First-principles data

Formula & Space group & System & Functional & Calculated energy band gap [eV] \\
\hline
ZnIn2HfO6 & R3 & on the lattice of ZnIn2GeO6 & HSE06 & 4.1 \\